First-principles data

Within r2SCAN, a SrLa2O4(0001) slab (R-3m) is found to have a surface energy of 0.41 J/m².
Within r2SCAN, an ordered SiTe0.5S1.5(1 1 2) slab (C2) is found to have a surface energy of 0.56 J/m².
The (11-20) surface of ScMnCo4Al2 (R-3m) was studied in r2SCAN, where its surface energy equals 2.11 J/m².
Within r2SCAN, an In2WO4(01-11) slab (P-3m1) is found to have a surface energy of 0.01 J/m².
Within r2SCAN, a TiTaO3N(1 0 1) slab (P21) is found to have a surface energy of 1.19 J/m².
a FeCo6Cu(1 0 0) slab (Fm-3m) was studied in r2SCAN, where its surface energy equals 2.38 J/m².
Within r2SCAN, a HgAsP(1 1 0) slab (I212121) is found to have a surface energy of 0.39 J/m².
Within r2SCAN, a Co4Ga2O9(01-13) slab (P-3c1) (spin-restricted) (remark: may be polar) is found to have a surface energy of 1.93 J/m².
The (21-31) surface of Pt4SnGe3Te4 (R3) was studied in r2SCAN+rVV10 (remark: may be polar), where its surface energy equals 1.19 J/m².
Within r2SCAN+rVV10, a HgZnGeS4(1 0 0) slab (I-4) is found to have a surface energy of 0.46 J/m².
Within r2SCAN, an indium antimonide-I(1 1 0) slab is found to have a surface energy of 0.45 J/m².
Within r2SCAN, an ordered Mg0.5Zn0.5Te(0 1 0) slab (Pna21) is found to have a surface energy of 0.30 J/m².